r2SCAN meta-GGA gives SrLaAu2Ge2 (Imm2) a free-carrier plasma frequency of 3.07 eV, a vF,rms of 4.21 ×10⁵ m/s, a ρ·λ of 23.8 ×10⁻¹⁶ Ω m², a minimum plasma frequency of 2.90 eV, a max. plasma freq. of 3.21 eV and a resistivity × MFP along the best axis of 23.2 ×10⁻¹⁶ Ω m².